Computed values

H interstitial in amorphous In-Zn-O (In:Zn = 5:1) (simulation cell of 174 atoms, sample ID 4) was studied in r2SCAN (remark: a learned potential made the glass; the activation energy is too high, to judge by measurements), where its minimax barrier for long-range diffusion starting at the lowest-energy site, charge state +1 equals 1.39 eV.
Within harmonic transition-state theory on optB88-vdW//rev-vdW-DF2, the reaction CH3CH2OH* → CH3CH2O* + H* on Ru(0001) precovered with 1.3 PhEt per nm² (1.59 nm² cell, PhEt: ethylbenzene) (remark: the same calculation in rev-vdW-DF2 missed its lab check on clean surfaces' barriers) is found to have a log10 of the forward rate coefficient in s⁻¹ at 200 °C of 7.3, a log10 of the forward rate coefficient in s⁻¹ at 300 °C of 8.3, a log10 of the forward rate coefficient in s⁻¹ at 400 °C of 9.0 and a log10 of the backward rate constant in site⁻¹ s⁻¹ at 300 °C and unit coverages of 2.3.